Simulation summary

| Compound | Space group | Functional | Density of states within about 0.2 eV of the Fermi level [states/eV per atom] |
|---|---|---|---|
| Ni2CuSn intermetallic | P-6m2, no. 187 | RPBE | 0.588 |